DFT results

- Ge1 Y1 Zr1, slab cut parallel to the (100) plane, about 8 Å thick (on the ordered crystal's own axes): r²SCAN work function φ 3.4 eV
- Ag2 W5 (110) surface in C2/m, No. 12, 4.4 Å film: r2SCAN+SOC work function φ 4.4 eV
- Ga2 Ti1 Zr2 (100) surface in P4/mbm, No. 127, 7.0 Å film: HSE06 work function φ 3.8 eV
- Re1 S6 Ta1 W1, As-for-S substitution (next to 1 Re and 2 W) in a sheet, 1 in 30: TM work function φ 5.6 eV
- Co1 Fe2 Mn1, slab cut parallel to the (11-20) plane, about 7 Å thick, with Pd for the outermost Mn: PBEsol (remark: doubtful) work function φ 4.4 eV
- Sc3GaO in P63/mmc, (10-10) surface, 15.8 Å film: r²SCAN work function φ 4.0 eV
- Mo1 Nb4 (101) surface in I4/m, No. 87, 8.8 Å film: r²SCAN work function φ 3.6 eV
- As1 In1 S3, Si-for-As substitution in a sheet, 1 in 4: PBEsol (remark: doubtful) work function φ 5.1 eV
- SrPdSb in P63/mmc, (11-20) surface, 4.5 Å film: BEEF-vdW work function φ 4.1 eV
- Ge1 Ir6 Zn5 (010) surface in Cmmm, No. 65, 19.1 Å film: HSEsol work function φ 5.0 eV
- In1 Pt2 Sc1, slab cut parallel to the (110) plane, about 9 Å thick, with Mg for the outermost In: r²SCAN work function φ 4.0 eV
- LiZrPtGa in F-43m, (110) surface, 4.4 Å film: r2SCAN+rVV10 work function φ 3.3 eV